Simulation summary

H interstitial close to the Ge(001)/Al2O3 interface, 0.9 Å into the amorphous Al2O3 from interface 1, the upper (001) face of Ge against Al2O3, bonded to 1 O at charge +1, bonded to 1 O at charge -1 | HSE06 (remark: one site in one model; shallow levels aren't counted; includes a wider rearrangement of the stack; the H stays a proton, with its electrons on the stack's own atoms) | stable charge with the Fermi level at the VBM of Ge: 1 e | stable charge with the Fermi level at the CBM of Ge: -1 e
F added to a regular Ge-Ge bond near the nitridated GeO2/Ge(001) interface, 1.1 Å into the Ge from interface 2 | TASK (remark: one site in one model; shallow levels aren't counted; the passivant doesn't stay bonded at the defect) | stable charge with the Fermi level at the VBM of Ge: 1 e | stable charge with the Fermi level at the CBM of Ge: -1 e